Simulation summary

r2SCAN+rVV10//rev-vdW-DF2 run on SiH3SiH2SiH2 adsorbed on Ru/Si-terminated CsCl-type RuSi(110) precovered with 12.3 O per nm², 0.97 nm² cell (remark: the same calculation in rev-vdW-DF2 missed its lab check on clean surfaces; the surface itself rearranges; the layer rearranges into a lower form than its reference; the search may have missed a lower arrangement of the layer; may include a further rebuilding of the surface) finished: ΔE_form (ref. SiH₄(g) and H₂(g)) = -0.27 eV
optB88-vdW//rev-vdW-DF2 run on SiH3 adsorbed on Rh(211) precovered with 1.7 hfac per nm², 1.78 nm² cell, hfac: hexafluoroacetylacetonate (remark: the same calculation in rev-vdW-DF2 missed its lab check on clean surfaces; an adsorbed state may be short-lived; the layer has a lower arrangement that the search missed; the search may have missed a lower arrangement of the layer) finished: ΔE_form (ref. SiH₄(g) and H₂(g)) = -2.28 eV
HISS run on V_Si near the interface of SiO₂ on a strain-relaxed Si₀.₂₅Ge₀.₇₅(001) substrate, 1.0 Å into the Si0.25Ge0.75 from interface 1, at a site bonded to 1 Ge + 1 O + 2 Si, Fermi level at the VBM of Si0.25Ge0.75, against Si (remark: one site in one model; includes a wider rearrangement of the stack; not checked against measurements) finished: ΔHf (q = +2) = 3.74 eV, ΔHf (q = -1) = 3.17 eV
HSE06 (relaxed in HSE06) run on interstitial fluorine in amorphous indium gallium zinc oxide (In:Ga:Zn = 3:1:1), at a site where it rests at charge -1 as a fluoride ion, with F bonded to In at 2.17 Å, In at 2.29 Å, In at 2.35 Å, Fermi level at the conduction band minimum, against ½F2 (remark: a learned potential made the glass; not checked against measurements; one site in one model) finished: charged-state formation energy (q = -1) = -3.13 eV
optB88-vdW//rev-vdW-DF2 run on CH₂OH adsorbed on CO-precovered Ru(10-15) with 8.9 CO per nm², 1.35 nm² cell (remark: the same calculation in rev-vdW-DF2 missed its lab check on clean surfaces; the search may have missed a lower arrangement of the layer) finished: energy of formation from CH₄(g), H₂O(g) and H₂(g) = 0.96 eV, ΔE_ads relative to the clean surface (positive = weaker adsorption) = 0.61 eV
HISS run on As vacancy near the HfO₂/In-terminated InAs(001) interface, 1.9 Å into the InAs from interface 1, the upper cation-terminated (001) face of InAs against HfO2, at a site bonded to 4 In, Fermi level at the VBM of InAs, against grey As (remark: one site in one model; not converged with the cell's size; not checked against measurements) finished: ΔHf (q = +1) = 2.21 eV
optB88-vdW//rev-vdW-DF2 run on CHC(O)CHC(O)O adsorbed on Pt(111) (remark: the same calculation in rev-vdW-DF2 missed its lab check) finished: energy of formation from CH₄(g), H₂O(g) and H₂(g) = 6.32 eV
HISS run on Cl_O in a-InGaZnO₄ (cooling rate 270 K/ps), at an O site originally bonded to Zn at 1.87 Å, Zn at 1.98 Å, In at 2.08 Å, In at 2.22 Å, Fermi level at the conduction band minimum, against ½Cl2 and ½O2 (remark: a learned potential made the glass; not checked against measurements; one site in one model; includes a lasting rearrangement of the glass) finished: charged-state formation energy (q = +1) = 1.58 eV
optB88-vdW//rev-vdW-DF2 run on adsorbed CH₂C on Si/Ti-terminated Ti₅Si₃(0001) (remark: the same calculation in rev-vdW-DF2 missed its lab check; the program warned about an electronic state; an adsorbed atom has sunk below the surface) finished: ΔE_form (ref. CH₄(g) and H₂(g)) = 1.20 eV
r2SCAN+rVV10//rev-vdW-DF2 run on SiH2Cl adsorbed on Co/Si-terminated CoSi(100) precovered with 0.6 iPr-dad per nm², 1.56 nm² cell, iPr-dad: 1,4-diisopropyl-1,4-diazabutadiene (remark: the same calculation in rev-vdW-DF2 missed its lab check on clean surfaces; the slab's lower magnetic state isn't used) finished: energy of formation from SiH₄(g), HCl(g) and H₂(g) = -2.73 eV
r2SCAN run on interstitial H near the interface of nitrided SiO2 on the polar faces of 4H-SiC, 0.3 Å into the amorphous SiO2 from interface 2, the C face, (000-1), of 4H-SiC against nitrided SiO2, bonded to 1 N at charge +1, bonded to 1 C at charge -1, Fermi level at the VBM of 4H-SiC, against H2 molecules (remark: one site in one model; includes a wider rearrangement of the stack; its rebonding leaves an atom further out short of a bond; not checked against measurements) finished: ΔHf (q = 0) = -0.12 eV, ΔHf (q = -1) = 1.06 eV
HSE06 run on interstitial H near the Si(001)/Si₂N₂O interface, 0.4 Å into the amorphous Si2N2O from interface 2, bonded to 1 N at charge +1, bonded to 1 N at charge -1, Fermi level at the VBM of Si, against H2 molecules (remark: one site in one model; not checked against measurements) finished: ΔHf (q = +1) = -1.21 eV